amorphous oxide with a metal composition of In:Ga:Zn = 4:1:1, In atom (neighbours O at 2.02, 2.04, 2.16 and 2.38 Å; H at 1.78 Å; nearest metal Zn at 3.11 Å; 1.78 Å from the defect) at an O vacancy holding two H (charge 0; as two H on metals; the missing O was bonded to 3 In; nearest metals In at 2.1 Å, In at 2.2 Å, In at 2.2 Å, In at 3.0 Å and In at 3.4 Å) by LAK on r²SCAN geometries (remark: such values missed their lab check, which had only other elements; a learned potential made the glass) → QCC C_Q for In-115 -267 MHz, quadrupolar asymmetry parameter ηQ 0.81
amorphous oxide with a metal composition of In:Ga:Zn = 5:1:3, In atom (with a share of the trapped electrons; neighbours O at 2.16, 2.33, 2.41 and 2.51 Å; nearest metal In at 2.86 Å; 2.0 Å from the defect) at an O vacancy holding one H (charge -1; as H on metal; the missing O was bonded to 3 In and 1 Zn; nearest metals In at 2.0 Å, In at 2.0 Å, Zn at 2.3 Å, In at 2.5 Å and In at 3.7 Å) by LAK on r²SCAN geometries (remark: such values missed their lab check, which had only other elements; a learned potential made the glass; it may ionize in a larger cell; metals trap two of the electrons, and in HSE06 such forms are almost never as stable as charge +1) → QCC C_Q for In-115 -329 MHz, quadrupolar asymmetry parameter ηQ 0.53
amorphous In-Ga-Zn oxide (In:Ga:Zn = 2:1:2), In atom (bonded to 5 O; to 6 O without the defect; 3.76 Å from the defect) at an O vacancy holding one H (charge +1; as H on metal; the missing O was bonded to 3 In and 1 Zn; nearest metals In at 1.8 Å, Zn at 2.0 Å, In at 2.2 Å, Ga at 3.5 Å and Zn at 3.7 Å) by LAK on r²SCAN geometries (remark: such values missed their lab check, which had only other elements; a learned potential made the glass; includes a lasting rearrangement of the glass) → QCC C_Q for In-115 -355 MHz
amorphous oxide with a metal composition of In:Ga:Zn = 2:1:1, In atom (bonded to 6 O; to 7 O without the defect; 2.25 Å from the defect) at an O vacancy holding one H (charge +1; as H on metal; the missing O was bonded to 3 In and 1 Zn; nearest metals In at 2.0 Å, Zn at 2.0 Å, In at 2.3 Å, In at 2.4 Å and Ga at 3.2 Å) by r2SCAN meta-GGA (remark: such values missed their lab check, which had only other elements; a learned potential made the glass) → QCC C_Q for In-115 211 MHz, quadrupolar asymmetry parameter ηQ 0.80
amorphous oxide with a metal composition of In:Ga:Zn = 2:3:1, In atom (bonded to 5 O and 1 H; to 6 O without the defect; 2.27 Å from the defect) at an O vacancy holding one H (charge -1; as H on metal; the missing O was bonded to 2 In and 2 Ga; nearest metals Ga at 1.8 Å, In at 2.4 Å, Ga at 2.5 Å, In at 3.1 Å and In at 3.3 Å) by r2SCAN meta-GGA (remark: such values missed their lab check, which had only other elements; a learned potential made the glass; it may ionize in a larger cell; metals trap two of the electrons, and in HSE06 such forms are almost never as stable as charge +1) → QCC C_Q for In-115 123 MHz, quadrupolar asymmetry parameter ηQ 0.59
a-In-Ga-O (cation ratio In:Ga = 2:1), In atom (bonded to 6 O; 2.61 Å from the defect) at interstitial H (charge -1; as a hydroxyl; nearest metals In at 2.6 Å, In at 2.6 Å, In at 2.6 Å, Ga at 2.8 Å and In at 2.9 Å) by r2SCAN meta-GGA (remark: such values missed their lab check, which had only other elements; a learned potential made the glass; it may ionize in a larger cell; metals trap two of the electrons, and in HSE06 such forms are almost never as stable as charge +1; the sign means little, as η is near 1) → QCC C_Q for In-115 -178 MHz, quadrupolar asymmetry parameter ηQ 0.96
amorphous In-Ga-Zn oxide (In:Ga:Zn = 3:1:1), In atom (bonded to 6 O; 3.69 Å from the defect) at an O vacancy holding one H (charge -1; as H on metal; the missing O was bonded to 2 In and 1 Ga; nearest metals In at 2.0 Å, Ga at 2.2 Å, In at 2.3 Å, In at 3.4 Å and Ga at 3.6 Å) by LAK on r²SCAN geometries (remark: such values missed their lab check, which had only other elements; a learned potential made the glass; metals trap two of the electrons, and in HSE06 such forms are almost never as stable as charge +1) → QCC C_Q for In-115 -244 MHz
amorphous In-Ga oxide (In:Ga = 3:1), In atom (bonded to 5 O; 3.85 Å from the defect) at an O vacancy holding one H (charge -1; as H on metal; the missing O was bonded to 4 In; nearest metals In at 1.7 Å, In at 2.3 Å, In at 2.4 Å, In at 2.7 Å and In at 3.2 Å) by HSE06 on r²SCAN geometries (remark: such values missed their lab check, which had only other elements; a learned potential made the glass; it may ionize in a larger cell; metals trap two of the electrons, and in HSE06 such forms are almost never as stable as charge +1) → QCC C_Q for In-115 362 MHz